Calculated properties

gas-phase reaction Al(EtCp) → AlH + cyclo[C(CHCH3)CHCHCHCH] by r2SCAN-D4//PBE0-D3(BJ) (remark: the same calculation in ωB97M-V missed its lab check on main-group barriers; the saddle lies below the separated products) → activation enthalpy ΔH‡ at 298 K, one step 187.6 kJ/mol
gas-phase reaction InBr3 + H2S → InBr2(SH) + HBr by ωB97M-V//PBE0-D3(BJ) (remark: not checked against measurements; the saddle lies below the separated products; the barrier from the reactants' complex may be much higher) → enthalpy of activation at 298 K (one step, relative to separated reactants) 18.4 kJ/mol, Gibbs free energy of activation at 298 K and 1 bar (one step, relative to separated reactants) 61 kJ/mol, Gibbs free energy of activation at 500 K and 1 bar (one step, relative to separated reactants) 91 kJ/mol, Gibbs free energy of activation at 700 K and 1 bar (one step, relative to separated reactants) 120 kJ/mol
RhCl(CO) + CH3CH2I → Rh(C2H5)ClI(CO) (gas phase, oxidative addition) by ωB97M-V//ωB97X-D3(BJ) (remark: this method missed its lab check on activation energies; backside and radical paths weren't searched) → 298 K activation enthalpy for the singlet channel measured from the separated-reactant asymptote -20.0 kJ/mol
gas-phase reaction Hf(N(CH3)2)3Cp + SiH3OH → Hf(N(CH3)2)3(OSiH3) + CpH, second reactant: a molecular model of a lone silanol, in its smallest model; surface modeled: silica by PW6B95-D3(BJ)//ωB97X-D3(BJ) (remark: not checked against measurements) → 298 K activation enthalpy for the singlet channel measured from the separated-reactant asymptote 49.4 kJ/mol
the gas-phase protolysis IrF6 + HN(CH3)2 → Ir(N(CH3)2)F5 + HF by ωB97M-V//ωB97X-D3(BJ) (remark: this method missed its lab check on activation energies; spin-contaminated; strong spin-orbit coupling is left out) → enthalpy barrier at 298 K with respect to the free reactants on the doublet potential energy surface -4.6 kJ/mol
gas-phase abstraction CuI + H → Cu + HI by r2SCAN-D4//ωB97X-D3(BJ) (remark: the same calculation in ωB97M-V missed its lab check on activation energies; the saddle lies below the separated products) → enthalpy barrier at 298 K with respect to the free reactants on the doublet potential energy surface -69.9 kJ/mol
abstraction reaction NiCl2 + H → NiCl + HCl in the gas phase by ωB97M-V//ωB97X-D3(BJ) (remark: this method missed its lab check on activation energies; the saddle lies below the separated products) → enthalpy barrier at 298 K with respect to the free reactants on the doublet potential energy surface -135.6 kJ/mol
gas-phase reaction Zn(C2H5)F → ZnHF + C2H4 by PBE0-D3(BJ) (remark: the same calculation in ωB97M-V missed its lab check on main-group barriers) → activation enthalpy ΔH‡ at 298 K, one step 226.6 kJ/mol, Eyring activation entropy at 298 K and 1 bar (single step) -10 J/(mol K)
gas-phase reaction BH3 + H2O → BH2(OH) + H2 by PBE0-D3(BJ) (remark: not checked against measurements; the barrier from the reactants' complex may be much higher) → enthalpy of activation at 298 K (one step, relative to separated reactants) 16.4 kJ/mol, ΔS^‡ of the elementary step at 298 K and 1 bar, vs. separated reactants -131 J/(mol K)
gas-phase reaction Sr(OiPr)2 → SrH(OiPr) + Me2CO by ωB97M-V (remark: not checked against measurements; the saddle lies below the separated products) → ΔH‡_298K for a single step 117.9 kJ/mol, Δ‡G (one step, 298 K, 1 bar) 118 kJ/mol, Δ‡G (one step, 500 K, 1 bar) 118 kJ/mol, Δ‡G (one step, 700 K, 1 bar) 117 kJ/mol, entropy change from reactants to transition state at 298 K and 1 bar, one step 1 J/(mol K)
gas-phase reaction Al(CH2CHCH2)(C2H5)2 → AlH(CH2CHCH2)(C2H5) + C2H4 by RPBE//PBE0-D3(BJ) (remark: the same calculation in ωB97M-V missed its lab check on main-group barriers; a bond opens before this saddle, over an unknown barrier) → activation enthalpy ΔH‡ at 298 K, one step 117.7 kJ/mol
the gas-phase reaction TaBr5 + H2O → TaBr4(OH) + HBr by ωB97M(2)//PBE0-D3(BJ) (remark: not checked against measurements; the barrier from the reactants' complex may be much higher) → enthalpy of activation at 298 K (one step, relative to separated reactants) 13.0 kJ/mol
gas-phase reaction SiBr4 + HF → SiFBr3 + HBr by ωB97M-V//PBE0-D3(BJ) (remark: not checked against measurements; the barrier from the reactants' complex may be much higher) → enthalpy of activation at 298 K (one step, relative to separated reactants) 122.0 kJ/mol, Gibbs free energy of activation at 298 K and 1 bar (one step, relative to separated reactants) 159 kJ/mol, Gibbs free energy of activation at 500 K and 1 bar (one step, relative to separated reactants) 184 kJ/mol, Gibbs free energy of activation at 700 K and 1 bar (one step, relative to separated reactants) 210 kJ/mol
gas-phase oxidative addition Ru(cod)(CO)2 + NH3 → RuH(NH2)(cod)(CO)2, cod: 1,5-cyclooctadiene by ωB97M-V//ωB97X-D3(BJ) (remark: this method missed its lab check on activation energies) → 298 K activation enthalpy for the singlet channel measured from the separated-reactant asymptote 72.1 kJ/mol
gas-phase reaction Al(NMe2)3 + H2S → Al(NMe2)2(SH) + HNMe2 by ωB97M-V//PBE0-D3(BJ) (remark: not checked against measurements; the reactants first form a complex; the barrier from the reactants' complex may be much higher) → enthalpy of activation at 298 K (one step, relative to separated reactants) -8.1 kJ/mol, Gibbs free energy of activation at 298 K and 1 bar (one step, relative to separated reactants) 34 kJ/mol, Gibbs free energy of activation at 500 K and 1 bar (one step, relative to separated reactants) 64 kJ/mol, Gibbs free energy of activation at 700 K and 1 bar (one step, relative to separated reactants) 94 kJ/mol
gas-phase reaction Te(OiPr)2 + H2O → Te(OH)(OiPr) + iPrOH by ωB97M-V//PBE0-D3(BJ) (remark: not checked against measurements; the barrier from the reactants' complex may be much higher) → enthalpy of activation at 298 K (one step, relative to separated reactants) 59.2 kJ/mol, Gibbs free energy of activation at 298 K and 1 bar (one step, relative to separated reactants) 106 kJ/mol, Gibbs free energy of activation at 500 K and 1 bar (one step, relative to separated reactants) 138 kJ/mol, Gibbs free energy of activation at 700 K and 1 bar (one step, relative to separated reactants) 170 kJ/mol
the gas-phase reaction Bi(NMe2)3 + H2O → Bi(NMe2)2(OH) + HNMe2 by ωB97M(2)//PBE0-D3(BJ) (remark: not checked against measurements; the barrier from the reactants' complex may be much higher) → enthalpy of activation at 298 K (one step, relative to separated reactants) 2.1 kJ/mol
gas-phase formation of VH(O)Cl2 and AlH2Cl from VOCl3 and AlH3 via ligand exchange by PW6B95-D3(BJ)//ωB97X-D3(BJ) (remark: not checked against measurements; the saddle lies below the separated products) → 298 K activation enthalpy for the singlet channel measured from the separated-reactant asymptote -59.7 kJ/mol
gas-phase reaction Y(NMe2)3 → YH(NMe2)2 + MeN=CH2 by ωB97M-V//PBE0-D3(BJ) (remark: not checked against measurements; the saddle lies below the separated products) → ΔH‡_298K for a single step 99.6 kJ/mol, Δ‡G (one step, 298 K, 1 bar) 99 kJ/mol, Δ‡G (one step, 500 K, 1 bar) 99 kJ/mol, Δ‡G (one step, 700 K, 1 bar) 99 kJ/mol
the gas-phase oxidative addition MoCp2 + H2O → MoHCp2(OH) by r2SCAN-D4//ωB97X-D3(BJ) (remark: the same calculation in ωB97M-V missed its lab check on activation energies) → 298 K activation enthalpy for the singlet channel measured from the separated-reactant asymptote 28.3 kJ/mol
the gas-phase reaction Nb(NtBu)(NEt2)3 → Nb(NtBu)H(NEt2)2 + EtN=CHMe by r2SCAN-D4//PBE0-D3(BJ) (remark: not checked against measurements; the saddle lies below the separated products) → ΔH‡_298K for a single step 156.8 kJ/mol
gas-phase ligand exchange Mo((CH3)3CN)2(N(CH3)2)2 + Si2H6 → MoH((CH3)3CN)2(N(CH3)2) + CH3N(CH3)SiH2SiH3 by PW6B95-D3(BJ)//ωB97X-D3(BJ) (remark: not checked against measurements) → 298 K activation enthalpy for the singlet channel measured from the separated-reactant asymptote 30.4 kJ/mol
gas-phase reaction SeHI → Se + HI by ωB97M(2)//PBE0-D3(BJ) (remark: not checked against measurements; the products need a change of spin) → ΔH‡_298K for a single step 221.0 kJ/mol
the gas-phase reaction Mo(OEt)6 + H2O → Mo(OH)(OEt)5 + EtOH by PBE0-D3(BJ) (remark: not checked against measurements; the barrier from the reactants' complex may be much higher) → enthalpy of activation at 298 K (one step, relative to separated reactants) 60.8 kJ/mol, ΔS^‡ of the elementary step at 298 K and 1 bar, vs. separated reactants -174 J/(mol K)